{"formula": "BaCaCdSb2", "sg": "Cmc21", "xc": "PET-OMAD-S (machine-learned potential)", "E_f [eV/atom]": -0.9}
{"formula": "Hf4Mn2Fe3Co3", "sg": "C2/m", "xc": "PBEsol", "Poisson's ratio from the Hill-averaged bulk and shear moduli": 0.302, "longitudinal acoustic velocity (polycrystalline average) [km/s]": 4.750, "transverse acoustic velocity v_T in polycrystalline form [km/s]": 2.528, "Θ_D (elastic) [K]": 354.6}